Simulation summary

[DFT (r2SCAN)] O3 Se1 Sr1 [P21/m], (0 0 1) face, 18.7 Å thin film: surface formation energy = 0.33 J m⁻²
[DFT (PBEsol)] Hg2 Se1 Te1 [Pmn21], (1 1 0) face, 12.0 Å thin film: surface formation energy = 0.29 J m⁻²
[hybrid DFT (HSE06)] Co1 Ge2 Y1 [Cmcm], (1 0 0) face, 4.1 Å thin film (remark: doubtful: it includes the strain energy of another functional's geometry): surface formation energy = 1.31 J m⁻²
[DFT (PBEsol)] H1 La1 O1 [F-43m], (1 1 0) face, 6.0 Å thin film: surface formation energy = 0.83 J m⁻²
[HSE12] MgRuNiAl [F-43m], (110) surface, 4.2 Å film (remark: doubtful: it includes the strain energy of another functional's geometry): surface formation energy = 1.88 J m⁻²
[hybrid DFT (HSE06)] Mg2 Y3 [P4/mmm], (1 1 0) face, 10.4 Å thin film (remark: doubtful: it includes the strain energy of another functional's geometry): surface formation energy = 0.97 J m⁻²
[TM] Fe4 Pd2 Pt3 [C2/m], (0 0 1) face, 7.7 Å thin film (remark: doubtful: it includes the strain energy of another functional's geometry): surface formation energy = 2.61 J m⁻²
[r²SCAN+SOC] Cu5 Pd6 V1 [Cmmm], (0 1 0) face, 11.7 Å thin film (remark: doubtful: it includes the strain energy of another functional's geometry): surface formation energy = 1.64 J m⁻²
[DFT (r2SCAN)] Cu1 Gd1 Ge1 [P63/mmc], (11-20) face, 6.3 Å thin film: surface formation energy = 1.61 J m⁻²
[DFT (r2SCAN)] Ag2 Cl6 Mn1 Pb1 [R-3], (10-10) face, 7.7 Å thin film: surface formation energy = 0.16 J m⁻²
[DFT (PBEsol)] Cs1 F6 Hg1 Na1 [P312], (11-20) face, 8.9 Å thin film: surface formation energy = 0.20 J m⁻²
[DFT (LDA)] Ag1 Al3 Cu3 [R3m], (11-20) face, 6.9 Å thin film (remark: doubtful: it includes the strain energy of another functional's geometry): surface formation energy = 1.33 J m⁻²